| Compound | Space group | System | Functional | Remark | Result |
|---|---|---|---|---|---|
| NiCu3Al | R3m | (11-20) surface, 7.8 Å film | SevenNet-l3i5 (machine-learned potential) | - | surface energy γ 1.65 J m-2 |
| Pd14MgSb | P4/mmm | point defect Cd_Pd (site 1 of 5), 1 out of 28 | BLYP | - | average DOS within approximately ±0.4 eV of the Fermi level 1.041 states/eV per atom |
| Ga3Co4Fe | R-3m | point defect Ir_Co (8-fold site), 1 out of 16 | PBEsol | - | average DOS within approximately ±0.4 eV of the Fermi level 0.572 states/eV per atom; spin polarization around the Fermi energy 0.42 %; net spin magnetization integrated over the cell 20.67 μ_B; largest on-site spin moment 2.803 μ_B |
| Mo3Nb2Ta | Amm2 | (010) facet, 9.6-Å-thick slab | WC | - | workfunction 3.43 eV |
| Al4PAsSb2 | Cm | (010) facet, 10.4-Å-thick slab | HSE06 | - | ionization energy 5.57 eV |
| Au2NiSc3 | P-3m1 | - | rVV10 | - | average DOS within approximately ±0.4 eV of the Fermi level 0.853 states/eV per atom |
| Ga3AlN3P | Pm | neutral N interstitial, 32-atom cell | r2SCAN | - | greatest distance moved by any host atom 0.422 angstrom |
| W4NbS5Se5 | Cm | isolated sheet, 2L | rVV10 | - | cleavage energy 0.51 J m-2 |
| SrSi2-type barium silicide | - | point defect In_Si, 1 out of 16 | r2SCAN+D3(BJ) | doubtful | energy of substitution 0.17 eV |
| Au3Sn2 | Fdd2 | (010) surface, 10.4 Å film | r2SCAN | - | workfunction 4.40 eV |
| HgCs2Br | Cmcm | (001) facet, 10.3-Å-thick slab | r2SCAN | - | surface energy γ 0.18 J m-2 |
| CrTi3Zr2N6 | C2/m | point defect Cr_Zr^{0}, supercell size: 24 atoms | PBEsol | - | average DOS within approximately ±0.4 eV of the Fermi level 0.450 states/eV per atom; spin polarization around the Fermi energy -2.11 %; net spin magnetization integrated over the cell 4.927 μ_B; largest on-site spin moment 1.876 μ_B |